Simulation summary

Q: What does r²SCAN give for CdH2F4 (Fddd)?
A: The VRH shear modulus G is 22.98 GPa, the Young's modulus E in the Hill approximation is 62.56 GPa, the Poisson's ratio ν_H in the Hill approximation is 0.361, the polycrystalline P-wave velocity is 4.903 km s⁻¹ and the isotropic aggregate V_S is 2.284 km s⁻¹.

Q: What does PET-OMat-S (machine-learned potential) give for CsSbN₂ (Fd3̄m, No. 227)?
A: The VRH shear modulus G is 30.08 GPa, the Young's modulus E in the Hill approximation is 78.37 GPa, the stiffness matrix element C11 is 85.13 GPa, the stiffness matrix element C12 is 56.80 GPa, the stiffness matrix element C44 is 49.52 GPa and the Poisson's ratio ν_H in the Hill approximation is 0.303.